Computed values

Formula & Symmetry & Theory & Formation energy [eV per atom] \\
\hline
C18H18N6O12 & P-1, no. 2 & r2SCAN+rVV10 & -0.27 \\
Ba8Pt2RhZn & P2/m, no. 10 & r2SCAN meta-GGA & -0.43 \\
Al2Ir2MgNiZr3 & Amm2, no. 38 & r2SCAN meta-GGA & -0.77 \\
C3H9Cl4SSb & C2/c, no. 15 & r2SCAN+rVV10 & -0.47 \\
antiperovskite Mn3NZn & Pm-3m, no. 221 & r2SCAN meta-GGA & -0.38 \\
AgCu3Se2 & C2/m, no. 12 & r2SCAN meta-GGA & -0.10 \\
C2FeGaV4 & P-6m2, no. 187 & r2SCAN meta-GGA & -0.43 \\
InS8Ti5 & C2/m, no. 12 & r2SCAN meta-GGA & -1.50 \\
B2 LuZn & Pm-3m, no. 221 & r2SCAN meta-GGA & -0.38 \\
AgCaZn & Pnma, no. 62 & r2SCAN meta-GGA & -0.30 \\
CrGeOS & Imm2, no. 44 & r2SCAN+rVV10 & -0.87 \\
Ge3La4Ni & Pmm2, no. 25 & r2SCAN meta-GGA & -0.75 \\
AuNaSe2 & P21/c, no. 14 & r2SCAN meta-GGA & -0.61 \\
O6PrScTe & P-31c, no. 163 & r2SCAN meta-GGA & -2.67 \\
Br6CsCuY & P1, no. 1 & r2SCAN+U+rVV10 & -1.54 \\
MoTa5 & P4/mmm, no. 123 & r2SCAN meta-GGA & -0.07 \\